Computed values

## Sr₅SSe₄ (I4/mmm), neutral Se vacancy defect (site 2 of 2), 30-atom supercell
GGA-PBEsol results
computed widest band gap in the vicinity of the Fermi level: 1.414 eV
computed E_gap (HOMO-LUMO): 0.000 eV

## CaCoF₄ (I4₁/a)
HSE results
volume: 12.9 A^3/atom

## BaSr₂Zn₄ (Immm), (1 0 0) face, film 6.6 angstroms in thickness
r2SCAN+SOC results
vacuum work function: 2.97 eV

## Mg₂Sc₂Ir₄B (I4/mmm)
GAM results
computed band gap: 0.00 eV

## Fe₂CoAl (Pmmm), Zn on the Al site, 1/8 substitution
MACE-MPA-0 (machine-learned potential) results
substitution energy: 1.17 eV

## wurtzite InAs (P6₃mc), Bi on the In site, 1/18 substitution
GGA-PBEsol results
remark: doubtful
M_tot per cell: 0.246 μ_B
largest atomic spin magnetic moment: 0.029 μ_B

## Sc₃CuZn₃Si₂ (P31m)
r²SCAN results
a-axis lattice constant: 6.439 angstrom
c: 4.050 angstrom

## Zr₂Sn₃Se₁₀ (C2/m), freestanding sheet, 1-layer
HSE06+D3 results
electron affinity: 5.10 eV

## Au₆Ag₂In (C2/m)
PET-OMAD-S (machine-learned potential) results
ΔH_f: -0.07 eV per atom

## Ba3ScTi2O9 (P-3m1), neutral Ti vacancy, 30-atom cell
GGA-PBEsol results
electronic DOS in a window of about ±0.4 eV centered on the Fermi energy: 0.272 states/eV per atom
degree of spin polarisation around E_F: -42.35 %
M_tot per cell: 5.976 μ_B
largest atomic spin magnetic moment: 0.899 μ_B

## A15 Mo₃Pt, Si on the Pt site, 1/8 substitution
r2SCAN+SOC results
electronic DOS in a window of about ±0.4 eV centered on the Fermi energy: 0.876 states/eV per atom

## Cd₇ZnSe₅Te₃ (Pm), P on the Se site (site 2 of 5), 1/10 substitution
r2SCAN+rVV10 results
remark: doubtful: the moment doesn't fit the electron count, so bands are partly filled on this k-mesh
M_tot per cell: 0.517 μ_B
largest atomic spin magnetic moment: 0.153 μ_B

## Pt₂CuAl (P4/mmm), Ge on the Pt site, 1/16 substitution
r²SCAN results
electronic DOS in a window of about ±0.4 eV centered on the Fermi energy: 0.269 states/eV per atom

## BaIrRhSi₂ (I4̄m2)
vdW-DF-cx results
electronic DOS in a window of about ±0.4 eV centered on the Fermi energy: 0.314 states/eV per atom

## NiAuIn₄ (P4/mmm), (1 0 1) face, film 11.0 angstroms in thickness
GGA-PBEsol results
electronic DOS in a window of about ±0.2 eV centered on the Fermi energy: 0.572 states/eV per atom

## NbCl₂I₂ (Immm), neutral I vacancy defect (site 2 of 2), 40-atom supercell
r2SCAN+D3(BJ) results
average outward breathing displacement of the defect's nearest neighbours: 0.217 angstrom
largest host-atom relaxation distance: 0.436 angstrom